r2SCAN+rVV10 with HSE06 band edges gives a substitutional nitrogen impurity at the selenium site in In$_{2}$Se$_{4}$Te (I4/m) an unpaired electron count at charge +1 of 0.00, an unpaired electron count at charge 0 of 1 and an unpaired electron count at charge -1 of 0.00.